{"formula": "reaction in water of the OH⁻ anion with the silicon nitride model compound Si(OH)3-NHSiF3 to break the Si–N bond", "case": "associative pathway, 3 additional explicit waters, etchant concentration 1 mol/L", "xc": "B3LYP-D4/C-PCM", "remark": "this method missed its lab check; a lower path may exist; ωB97M-V's Si-N barriers are far below those from measured etch rates", "free energy rise between the two structures that determine the ωB97M-V barrier (25 °C) [kJ/mol]": 99.5}
{"formula": "HF2⁻ attack on a SiF3-OSiH3 cluster representing SiO2 with Si–O bond rupture in aqueous medium", "case": "associative pathway, 3 additional explicit waters, etchant concentration 1 mol/L", "xc": "B3LYP-D4/C-PCM", "remark": "this method missed its lab check; rough, as its top isn't a saddle", "free energy rise between the two structures that determine the ωB97M-V barrier (25 °C) [kJ/mol]": 25.0}
{"formula": "the aqueous cleavage of the Ge-Ge bond of Ge(GeH3)(OH)2-GeH3 (a cluster model of germanium) by water (helped by HF)", "case": "3 further explicit waters, etchant at 1 mol/L, direct path with no adduct", "xc": "B3LYP-D4/C-PCM", "remark": "this method missed its lab check; ωB97M-V's barriers for Ge and SiGe are far above those from measured etch rates", "free energy rise between the two structures that determine the ωB97M-V barrier (25 °C) [kJ/mol]": 144.2}
{"formula": "aqueous-phase Si–Br cleavage through HF attack on a Si(SiH3)3–Br cluster representing silicon after halogen etching", "case": "associative pathway, 3 additional explicit waters, etchant concentration 1 mol/L", "xc": "B3LYP-D4/C-PCM", "remark": "this method missed its lab check; rough, as its top isn't a saddle", "free energy rise between the two structures that determine the ωB97M-V barrier (25 °C) [kJ/mol]": 31.4}
{"formula": "aqueous cleavage of the Si-Si bond of Si(OH)-Si under the dimer of a nine-atom cage cut from Si(100) and capped with H (a cluster model of silicon) by F⁻", "case": "associative pathway, 3 additional explicit waters, etchant concentration 1 mol/L", "xc": "B3LYP-D4/C-PCM", "remark": "this method missed its lab check", "free energy rise between the two structures that determine the ωB97M-V barrier (25 °C) [kJ/mol]": 55.1}
{"formula": "reaction of H3O⁺(aq) with the SnO2 model cluster Sn(OH)3-OSn(OH)3 that hydrolyzes the Sn–O bond", "case": "4 more waters included explicitly, 1 mol dm⁻³ etchant, proceeds by hydrolysis", "xc": "B3LYP-D4/C-PCM", "remark": "this method missed its lab check; the metal has fewer neighbors than in many solids, so may react far more easily than its film; the metal may hold too few waters; ωB97M-V's barriers on metals are below measured ones; forms with a further bridge, which can be much lower, were left out", "free energy rise between the two structures that determine the ωB97M-V barrier (25 °C) [kJ/mol]": 45.8}
{"formula": "Ge–H bond rupture by F⁻(aq) in the Ge model cluster GeH(GeH3)2–H", "case": "reactants plus 4 explicit H2O, etchant conc. 1 M, direct non-adduct route", "xc": "B3LYP-D4/C-PCM", "remark": "this method missed its lab check; ωB97M-V's barriers for Ge and SiGe are far above those from measured etch rates", "free energy rise between the two structures that determine the ωB97M-V barrier (25 °C) [kJ/mol]": 167.2}
{"formula": "HCl-mediated Ti–O bond scission in the TiO2 model cluster Ti(OH)2F-OTi(OH)3 in water", "case": "3 additional explicit water molecules, 1 M preassociated etchant, incoming ligand binds to the metal first", "xc": "B3LYP-D4/C-PCM", "remark": "this method missed its lab check; the metal has fewer neighbors than in many solids, so may react far more easily than its film; the metal may hold too few waters; ωB97M-V's barriers on metals are below measured ones; forms with a further bridge, which can be much lower, were left out", "free energy rise between the two structures that determine the ωB97M-V barrier (25 °C) [kJ/mol]": 27.5}
{"formula": "OH⁻ attack in aqueous solution that breaks the Si–Si bond of Si(OH)F-Si on a (100)-type edge of a ten-atom silicon cage passivated with hydrogen", "case": "associative pathway, 3 additional explicit waters, etchant concentration 1 mol/L", "xc": "B3LYP-D4/C-PCM", "remark": "this method missed its lab check", "free energy rise between the two structures that determine the ωB97M-V barrier (25 °C) [kJ/mol]": 67.4}
{"formula": "aqueous Si–N hydrolysis of the Si(NH2)F2-N(SiH3)2 cluster model of SiN_x with water as the attacking species", "case": "pure water, 3 explicit water molecules added, via the associative pathway", "xc": "B3LYP-D4/C-PCM", "remark": "this method missed its lab check; probably overstates the barrier, as another protonated group would leave first; ωB97M-V's Si-N barriers are far below those from measured etch rates", "free energy rise between the two structures that determine the ωB97M-V barrier (25 °C) [kJ/mol]": 58.3}
{"formula": "oxidation of the Si-Ge bond in the SiGe cluster model SiH(GeH3)F-GeH3 by aqueous peracetic acid", "case": "3 additional explicit water molecules, 1 M etchant, stepwise oxidation", "xc": "B3LYP-D4/C-PCM", "remark": "this method missed its lab check; ωB97M-V's barriers for Ge and SiGe are far above those from measured etch rates", "free energy rise between the two structures that determine the ωB97M-V barrier (25 °C) [kJ/mol]": 61.5}
{"formula": "Ge-H bond cleavage in Ge(SiH3)2F-H (a cluster model of SiGe) by F⁻ in aqueous solution", "case": "associative pathway, 3 additional explicit waters, etchant concentration 1 mol/L", "xc": "B3LYP-D4/C-PCM", "remark": "this method missed its lab check; ωB97M-V's barriers for Ge and SiGe are far above those from measured etch rates", "free energy rise between the two structures that determine the ωB97M-V barrier (25 °C) [kJ/mol]": 153.5}